DFT results

Ca2PdSn8 (P4/mmm) | r²SCAN | Ca 3d partial density of states at the Fermi level per eV per Ca atom: 0.25 | Pd 4d partial density of states at the Fermi level per eV per Pd atom: 0.23 | Sn 5s partial density of states at the Fermi level per eV per Sn atom: 0.082 | Sn 5p partial density of states at the Fermi level per eV per Sn atom: 0.32
Ba₃Mg₄Ge₄ (Immm) | r²SCAN | total solar absorptance of an opaque surface: 50 % | luminous transmittance of a 10 nm thick film: 16 % | bandwidth of hyperbolic dispersion: 0.00 eV | avg. Im ε_inter for λ from 800 to 2500 nm: 7.9